Q: What does DFT (PBEsol) give for randomly placed Ga atoms on Al sites in NiAl (space group Pm-3m) (25.0 per 100 lattice sites, or 50% of the Al sites)?
A: The d_min(Al–Al) is 2.84 Å, the smallest separation between any aluminum atom and its nearest gallium neighbour is 2.84 Å, the smallest separation between any aluminum atom and its nearest nickel neighbour is 2.46 Å, the d_min(Ga–Ga) is 2.85 Å, the smallest separation between any gallium atom and its nearest nickel neighbour is 2.46 Å and the d_min(Ni–Ni) is 2.83 Å.